First-principles data

crystal; symmetry; case; theory; result
V2TiSiC4; P3m1; +2.25% uniaxial strain along [0001], other dimensions held; MACE-MPA-0 (machine-learned potential); lowest optical phonon at the zone centre (negative if imaginary) 91.74 cm⁻¹
Cu5Ag; P2/m; -; MACE-MPA-0 (machine-learned potential); highest zone-centre vibration of the computed cell 225.1 cm⁻¹
WAlO4; Cmmm; -1% biaxial strain in the (001) plane; r2SCAN+SOC; density of states within about 0.2 eV of the Fermi level 0.161 states/eV per atom
ordered Sn0.375Si0.125Ge0.5; Cm; at 0.5 GPa; HSE06 hybrid DFT; volume 26.7 Å³/atom